Ti_Al at the Σ7 (321)[-111] STGB in CsCl-type RuAl, 1.0 solute atoms per nm² / r²SCAN (remark: the solute's site lies off the boundary plane) / minimum Ti-Ru distance 2.53 Å / minimum Ti-Al distance 2.88 Å / Bader charge q_B of the Ti impurity 1.49 e / GB expansion along the plane normal, referenced to the clean GB 0.02 Å